First-principles data

crystal  space group  method  result
YAuSe2  P3m1, no. 156  r2SCAN+rVV10  mean atomic volume 25.4 Å³/atom
RbBaAs  F-43m, no. 216  r²SCAN  K_0 22 GPa